First-principles data

Task: estimate the LDA result for tetragonal AlGa3P2As2 (I4/mmm) (remark: doubtful: it includes the strain energy of another functional's geometry).
Answer: alloy formation enthalpy from the P4/mmm parent compounds Al2PAs and Ga2PAs 9.099 meV per atom